Computed values

Within r2SCAN with HSE06 band edges, an interstitial W atom (W_i) in ordered In0.25Al0.75P in P-43m (ordered phase of the alloy) (remark: a lower state may be missing; a charge may not be stable) is found to have a highest thermodynamically stable charge state of 3 e.